Simulation summary

r2SCAN gives Ga2Ru6Ca3Ge4 (#139) a maximum on-site magnetic moment of 0.66 Bohr magnetons, a saturation magnetization of 0.00 T, an abs(P(E_F)) of 0.0 % and an energy of the lowest non-ferromagnetic order relative to the ferromagnetic state of 0.0 meV per magnetic atom.